First-principles data

- AlGa3Sb4 [P-43m], neutral Cu interstitial, 32-atom cell, from the pure elements: optB88-vdW (remark: doubtful: it includes the strain energy of another functional's geometry) formation energy 1.91 eV